Calculated properties

* Ba4Hf3O10 (I4/mmm): PBE calculated least direct gap 3.71 eV